Computed values

Q: What does r²SCAN+rVV10 give for a shorted capacitor of tetragonal (P42/nmc) ZrO2 (100) between Ta-ended TaN(111) electrodes (8 cation planes thick, clamped to the polar phase's lattice, pseudocubic indices, fourfold axis in the plane along the polar phase's long axis, rock-salt TaN strained to fit the film, abrupt single-domain model, at the wider of its two interfaces) (remark: not checked against measurements; an electrode reconstructed)?
A: The density of atomic contacts across the interface between film-side O and electrode-side Ta is 22.5 per nm², the shortest O(film)–Ta(electrode) distance is 2.07 Å, the mean interfacial bond length between film O and electrode Ta is 2.19 Å, the density of atomic contacts across the interface between film-side Zr and electrode-side Ta is 26.3 per nm², the shortest Zr(film)–Ta(electrode) distance is 2.90 Å and the mean interfacial bond length between film Zr and electrode Ta is 3.38 Å.

Q: What does r²SCAN+rVV10 give for (001)-oriented monoclinic P21/c HfO2 between two Ta-ended TaN(111) electrodes, short-circuited (8 cation planes thick, clamped to the polar phase's lattice, twofold axis a along the polar phase's long axis, rock-salt TaN strained to fit the film, abrupt single-domain model, at the wider of its two interfaces) (remark: not checked against measurements; the film reconstructed here)?
A: The density of atomic contacts across the interface between film-side O and electrode-side Ta is 19.1 per nm², the shortest O(film)–Ta(electrode) distance is 2.07 Å, the mean interfacial bond length between film O and electrode Ta is 2.22 Å, the density of atomic contacts across the interface between film-side Hf and electrode-side Ta is 29.3 per nm², the shortest Hf(film)–Ta(electrode) distance is 2.80 Å and the mean interfacial bond length between film Hf and electrode Ta is 3.33 Å.